DFT results

When Cd incorporated on the Si sublattice in 3C-SiC is calculated with r²SCAN, the distance from the Cd atom to its nearest neighbour, C (charge 0) is 2.13 Å, the displacement of the Cd atom from the lattice site (charge 0) is 0.03 Å, the distance from the Cd atom to its nearest neighbour, C (charge -1) is 2.14 Å, the displacement of the Cd atom from the lattice site (charge -1) is 0.02 Å, the distance from the Cd atom to its nearest neighbour, C (charge -2) is 2.16 Å and the displacement of the Cd atom from the lattice site (charge -2) is 0.00 Å.
When the removal of NH2 from gaseous BF2(NH2) to leave BF2 is calculated with r2SCAN-D4//ωB97X-D3(BJ) (remark: not checked against measurements), the bond dissociation energy at 0 K is 5.53 eV.
We ran r2SCAN+rVV10 on an In atom (in C6H15InN; bonded to 2 C, and to 3 Cu of the surface) of reacted (3-dimethylaminopropyl)dimethylindium (split into C6H15InN (on Cu) and CH3 (on Cu)) on bare Cu(111) slab (coverage 1.14 per nm²) (remark: other products may be lower) and found that its shortest bond length In-C is 2.19 Å, its longest bond length In-C is 2.23 Å, its shortest bond length In-Cu (to the surface) is 2.55 Å, its longest bond length In-Cu (to the surface) is 2.90 Å and its height above the adsorbate-free surface's top heavy atom is 2.2 Å.
When gaseous CNMe (name: methyl isocyanide) is calculated with binary-encounter-Bethe (BEB) theory on Hartree-Fock orbitals with an ωB97M-V threshold (remark: not checked against measurements), the total electron-impact ionization cross section at 12 eV is 0.0395 Å², the total electron-impact ionization cross section at 15 eV is 0.563 Å², the total electron-impact ionization cross section at 20 eV is 1.70 Å², the total electron-impact ionization cross section at 30 eV is 3.67 Å², the total electron-impact ionization cross section at 50 eV is 5.45 Å² and the total electron-impact ionization cross section at 70 eV is 5.92 Å².